{"compound": "one additional Al atom in an amorphous SiOₓ network with x = 1.5", "system": "charge state +1, EF at midgap, averaged over the lowest-energy site of each cell", "method": "HSE06 on r2SCAN geometries", "remark": "not checked against measurements; the glass is a bond-switching model", "solution energy (against a free Al atom) [eV]": -1.68}
{"compound": "excess Ir atom in non-crystalline HfSiO4", "system": "net charge 0, mean of per-cell minimum-energy sites", "method": "PBEsol on r2SCAN geometries", "remark": "not checked against measurements; a learned potential made the glass", "solution energy (against bulk Ir) [eV]": 3.98, "solution energy (against a free Ir atom) [eV]": -4.40}
{"compound": "single Bi impurity in OSG (SiCOH) with a CH3/Si ratio of 1", "system": "charge state -1, EF at midgap, averaged over the lowest-energy site of each cell", "method": "r2SCAN+rVV10 on r2SCAN geometries", "remark": "not checked against measurements; the glass is a bond-switching model", "solution energy (against bulk Bi) [eV]": 3.84, "solution energy (against a free Bi atom) [eV]": 1.29}
{"compound": "TiTaN2", "space_group": "I41/amd", "system": "copper interstitial defect (Cu_i), chemically ordered alloy", "method": "optB86b-vdW on r2SCAN geometries", "remark": "not checked against measurements", "solution energy (against bulk Cu) [eV]": 7.48}
{"compound": "an extra Cu atom in amorphous AlN", "system": "charge -1, Fermi level at mid-gap, mean over cells' lowest sites", "method": "DD-PBE0 on r2SCAN geometries", "remark": "not checked against measurements; a learned potential made the glass", "solution energy (against a free Cu atom) [eV]": -0.74}
{"compound": "Al3Sc", "space_group": "Pm-3m", "system": "lanthanum-on-scandium substitution (LaSc), chemical-potential range limited by precipitation of the pure elements or by vacancies forming spontaneously, without other compounds as competing phases", "method": "DFT-r2SCAN", "remark": "not checked against measurements", "solution energy (Al-rich, La from bulk La) [eV]": -0.60, "solution energy (Sc-rich, La from bulk La) [eV]": 1.37}
{"compound": "Ta", "space_group": "Im-3m", "system": "W on Ta's site", "method": "RPBE on r2SCAN geometries", "remark": "not checked against measurements", "solution energy (against bulk W) [eV]": -0.17}
{"compound": "amorphous hydrogenated silicon carbide (a-SiC:H) containing 42 at.% hydrogen (Si40C44H60 model)", "system": "one triplet O2 molecule, at the minimum-energy site of one simulation cell, centre 2.24 Å from the closest atom of the guest-free glass, closest contact O···H = 2.32 Å", "method": "r2SCAN+rVV10", "remark": "not checked against measurements; the glass is a bond-switching model; the search can miss sites where the gas takes an electron or reacts", "solution energy (from the free gas, negative if bound) [eV]": -0.17, "zero-point correction to the solution energy [eV]": 0.03}
{"compound": "excess Na atom in non-crystalline MgSiO3", "system": "charge state +1, EF at midgap, averaged over the lowest-energy site of each cell", "method": "r2SCAN+rVV10 on r2SCAN geometries", "remark": "not checked against measurements; a learned potential made the glass; the glass settled further in some cells", "solution energy (against bulk Na) [eV]": -2.46, "solution energy (against a free Na atom) [eV]": -3.59}
{"compound": "an extra Mo atom in amorphous SiO2 with one OH group to six Si", "system": "charge +1, Fermi level at mid-gap, mean over cells' lowest sites", "method": "DFT-r2SCAN", "remark": "not checked against measurements; the glass is a bond-switching model; the glass settled further in some cells", "solution energy (against bulk Mo) [eV]": 2.65, "solution energy (against a free Mo atom) [eV]": -2.97}
{"compound": "extra zinc atom in phosphosilicate glass with a 1:8 P-to-Si ratio", "system": "charge state +1, EF at midgap, averaged over the lowest-energy site of each cell", "method": "HSE06 on r2SCAN geometries", "remark": "not checked against measurements; the glass is a bond-switching model", "solution energy (against a free Zn atom) [eV]": 0.19}
{"compound": "TiC", "space_group": "Fm-3m", "system": "nickel-on-carbon substitution (NiC)", "method": "PBEsol on r2SCAN geometries", "remark": "not checked against measurements", "solution energy (against bulk Ni and diamond) [eV]": 3.46}
{"compound": "Ti2AlC", "space_group": "P63/mmc", "system": "ruthenium interstitial defect (Ru_i)", "method": "optB86b-vdW on r2SCAN geometries", "remark": "not checked against measurements", "solution energy (against bulk Ru) [eV]": 0.61}
{"compound": "excess La atom in non-crystalline SiO2", "system": "charge state +2, EF at midgap, averaged over the lowest-energy site of each cell", "method": "HSE06 on r2SCAN geometries", "remark": "not checked against measurements; a learned potential made the glass; charge or spin leaves the guest in some cells", "solution energy (against a free La atom) [eV]": -4.87}
{"compound": "excess Ru atom in non-crystalline Si3N4", "system": "charge state +2, EF at midgap, averaged over the lowest-energy site of each cell", "method": "DD-PBE0 on r2SCAN geometries", "remark": "not checked against measurements; a learned potential made the glass; the guest binds to a flaw of the glass in some cells", "solution energy (against a free Ru atom) [eV]": -2.35}
{"compound": "TiAl3", "space_group": "I4/mmm", "system": "Cl trapped at a vacancy of Ti, Cl next to 3 Ti and 9 Al, one Al atom moved from its own site to a site of Ti, including the vacancy's formation, Cl taken from Cl2 gas, removed Ti referred to the pure element", "method": "DFT-r2SCAN", "remark": "not checked against measurements", "solution energy (without zero-point energy) [eV]": 3.11, "solution energy (with zero-point energy) [eV]": 3.14}